Calculated properties

- Ga3 H1 O5 Sc1 (C2/m): HSE06 theoretical band gap 2.1 eV
- C6 Ca3 Li2 Mg4 P5 (R3m): r2SCAN theoretical band gap 0.0 eV
- Al1 Fe1 Rh1 Ti1 (P4<sub>2</sub>/mmc): r2SCAN density 7.45 g/cm³, energy above competing phases 43 meV/atom, cohesive energy 5.31 eV/atom
- In2 S1 Te4 (P-1): HSE06 theoretical least direct gap 1.55 eV
- GaTeBr (Pnnm): HSE06+D3 theoretical least direct gap 2.97 eV, density 5.17 g/cm³, energy above competing phases -41 meV/atom [expt.: GaTeBr (phase not stated): density 4.83 g/cm³]
- N2 Se1 Ti3 (P6<sub>3</sub>/mmc): r2SCAN net magnetic moment 0.0 μB per atom
- ordered Ta<sub>0.5</sub>Nb<sub>0.5</sub>Re(331) (Fm-3m): r2SCAN work function 4.3 eV
- F4 Mg15 N1 O14 Ti2 (Pm): r²SCAN, for the best-conducting or the mean polarisation energy of the lowest plasmon for the best-conducting or the mean polarisation 1.29 eV
- B2 Ga1 Ti2 (P-6m2): r2SCAN volume 12 Å³ per atom
- Cd1 O5 Sn2 (Cmcm), wavelength: 355, thickness: 2000, diameter: 80, bias: 5, gap: HSE06, bands: semilocal, shift: 0.15: HSE06, with r²SCAN's spin-orbit correction and a shift set by hand (remark: with an input set by hand) theoretical band gap in the photodiode 2.29 eV
- Mg23 N3 Sb3 (P4mm), wavelength: 800, thickness: 10: r2SCAN yellowness b* 18, chroma C* 18, share of sunlight that a flat surface absorbs 27 %, transmittance of daylight through a film 10 nm thick 46 %, width of the hyperbolic range of photon energy 0.08 eV, contrast of the reflectance between polarisations at 800 nm 7 points
- Mo2 O6 W1 (P-31m): r²SCAN+U net magnetic moment 0.0 μB per atom